[r²SCAN+rVV10] Ti-substituted Pca2₁ HfO₂, 6.25% of cation sites, (111) film, +2% biaxial strain, one Hf₃₀Ti₂O₆₄ SQS: average AIM (Bader) charge of Ti = 2.36 e, average AIM (Bader) charge of Hf = 2.73 e, average AIM (Bader) charge of O = -1.35 e
[r²SCAN+rVV10] Ti-substituted Pca2₁ Hf₀.₅Zr₀.₅O₂, 6.25% of cation sites, (111) film, -1% biaxial strain, one Hf₁₅Zr₁₅Ti₂O₆₄ SQS: average AIM (Bader) charge of Ti = 2.36 e, average AIM (Bader) charge of Hf = 2.73 e, average AIM (Bader) charge of Zr = 2.69 e, average AIM (Bader) charge of O = -1.34 e
[r²SCAN+rVV10] Ti-substituted Pca2₁ ZrO₂, 6.25% of cation sites, (111) film, +3% biaxial strain, one Zr₃₀Ti₂O₆₄ SQS (remark: the polar phase is strongly distorted): average AIM (Bader) charge of Ti = 2.36 e, average AIM (Bader) charge of Zr = 2.69 e, average AIM (Bader) charge of O = -1.33 e
[r²SCAN+rVV10] titanium-doped ZrO₂, antipolar orthorhombic phase (Pbca), dopant concentration 12.5% of cation sites, unstressed, disorder represented by a single Zr₂₈Ti₄O₆₄ quasirandom cell: average AIM (Bader) charge of Ti = 2.36 e, average AIM (Bader) charge of Zr = 2.69 e, average AIM (Bader) charge of O = -1.32 e